{"formula": "hexagonal GaN", "case": "As-for-N substitution, charge +1, spin 1/2, about C1 symmetry, nucleus: Ga with 4 N at 1.96 to 1.97 Å, 3.27 Å from the atom with the most spin", "xc": "HSE06 hybrid DFT", "remark": "the isotropic part lacks core polarization", "gallium-69 contact hyperfine constant [MHz]": -18.3, "⁶⁹Ga anisotropic hyperfine parameter b (A∥ = a + 2b) [MHz]": 1.13}